Calculations on At1 Bi1 S1 (P2_1/m, monoclinic) with r2SCAN+D3(BJ) yield a unit-cell edge length a of 7.087 Å, a unit-cell parameter b of 4.202 Å and a unit-cell parameter c of 7.381 Å.
Calculations on a (100) film of Fe7Ni3 (about 13 Å thick ({110} on the underlying cubic axes)) with r²SCAN yield a density of states within about 0.2 eV of the Fermi energy of 0.777 states/eV per atom, a degree of spin polarisation around E_F of -65.61 % and a maximum local spin moment of 3.259 μ_B.
With PBEsol, we obtain for a film with its surfaces parallel to the (10-10) planes of Co3 Ga1 Mg2 (thickness t ≈ 8 Å (ordered-cell indices)) a work function of 3.87 eV.
With r2SCAN+rVV10, we obtain for Ga2Te5 (Cmc21) (remark: doubtful: two programs disagree under rev-vdW-DF2) an electron band mass of 0.30 m₀.
With vdW-DF3-opt1, we obtain for the (100) Ga2 Hf1 Mo2 surface (P4/mbm, tetragonal) (d_slab = 10.3 Å) a density of states within about 0.2 eV of the Fermi energy of 0.735 states/eV per atom.
Calculations on the (100) Mo4 V3 surface (I4/mmm, tetragonal) (d_slab = 6.1 Å) with r²SCAN yield an E_surf of 3.38 J/m2.
With r²SCAN, we obtain for substitutional lithium on the gallium site (LiGa) in chalcopyrite silver gallium ditelluride (site fraction 1/8) a unit-cell edge length a of 6.290 Å, a unit-cell parameter c of 12.36 Å, a ⟨d⟩ from the doped site to its 4 NNs of 2.697 Å and a ΔV_atom/V_atom of -0.332 %.
Calculations on a neutral indium-site vacancy (VIn) (site 2 of 3) in Ga1 In6 N8 Sc1 (C2/m, monoclinic) (32-atom simulation cell) with r²SCAN yield a total spin magnetic moment of the cell of 3 μ_B and a maximum local spin moment of 0.433 μ_B.
With LDA, we obtain for Au1 Ga1 S2 (Cc, monoclinic) (remark: doubtful: it includes the strain energy of another functional's geometry) an E_form of -0.44 eV atom⁻¹.
Calculations on a sheet of YGaI4 (C2/m) (2 layers) with r2SCAN+rVV10 yield a cleavage energy E_cl of 0.18 J/m2.
With r2SCAN+rVV10, we obtain for Cr1 Ru1 Ta2 (Fm-3m, cubic) a density of states within about 0.4 eV of the Fermi energy of 0.310 states/eV per atom.
Calculations on the (101) Mg5 Pt3 surface (I4/mcm, tetragonal) (d_slab = 7.0 Å) with HISS (remark: doubtful) yield a density of states within about 0.2 eV of the Fermi energy of 0.317 states/eV per atom.
With PBEsol, we obtain for P substituting for O in CaGd2O4 (Fd-3m) (1 in 16) a total spin magnetic moment of the cell of 57 μ_B and a maximum local spin moment of 6.856 μ_B.
With HSE06, we obtain for Al4 Co3 Ru5 Ta4 (P-43m, cubic) a magnetic moment of 0.19 μB per atom.
Calculations on substitutional phosphorus on the sulfur site (PS) (site 2 of 6) in As3 S6 Sc1 (P2_1/m, monoclinic) (site fraction 1/24) with BEEF-vdW (remark: doubtful: it includes the strain energy of another functional's geometry) yield a substitution energy of 1.24 eV.
Calculations on a neutral gold-site vacancy (VAu) (site 3 of 3) in Au4 Ba2 Mg1 Zn3 (P-4m2, tetragonal) (30-atom simulation cell) with TASK yield a density of states within about 0.4 eV of the Fermi energy of 0.430 states/eV per atom.
Calculations on the (10-10) Mg1 S3 Y2 surface (P-3m1, trigonal) (d_slab = 9.8 Å) with HSE06 yield a theoretical energy band gap of 0.00 eV.
Calculations on substitutional aluminum on the zinc site (AlZn) (next to 1 W, 5 Zn and 8 Zr) in W1 Zn3 Zr4 (P4/mmm, tetragonal) (site fraction 1/12) with HSE06 yield a density of states within about 0.4 eV of the Fermi energy of 0.510 states/eV per atom.
With SOGGA, we obtain for substitutional silicon on the phosphorus site (SiP) in chalcopyrite zinc germanium diphosphide (site fraction 1/16) (remark: doubtful) a total spin magnetic moment of the cell of 0.210 μ_B and a maximum local spin moment of 0.033 μ_B.
Calculations on the (11-20) Ba1 Cu2 Ni1 surface (R-3m, rhombohedral) (d_slab = 4.2 Å) with r2SCAN+rVV10 yield a density of states within about 0.2 eV of the Fermi energy of 0.674 states/eV per atom.
With HSE06, we obtain for substitutional magnesium on the titanium site (MgTi) in Au1 C1 Ti3 (Pm-3m, cubic) (site fraction 1/21) a density of states within about 0.4 eV of the Fermi energy of 0.283 states/eV per atom.
With r²SCAN, we obtain for PbAl2SnO6 (Amm2) a volume per atom of 11.3 Å3/atom.
With LDA, we obtain for substitutional germanium on the indium site (GeIn) in In1 S2 Y4 (P2_1/m, monoclinic) (site fraction 1/4) a density of states within about 0.4 eV of the Fermi energy of 0.653 states/eV per atom.
Calculations on Pt2 Te1 (P6_3/mmc, hexagonal) with HSE06 (remark: doubtful: it includes the strain energy of another functional's geometry) yield an E_form of -0.31 eV atom⁻¹.